Compound & Case & Method & Harmonic wavenumber [cm^-1] & Harmonic wavenumber for a supercell of 64 lattice sites with single-k-point sampling [cm^-1] & Harmonic vibrational frequency with ¹⁸O substituted for ¹⁶O at the defect O atom [cm^-1] \\
\hline
c-Si & substitutional selenium complexed with an oxygen interstitial, charge +1, Cs symmetry, local vibrational mode: the highest of 2, an asymmetric Si-O-Si stretch & r²SCAN & 1113 & 1126 & 1063 \\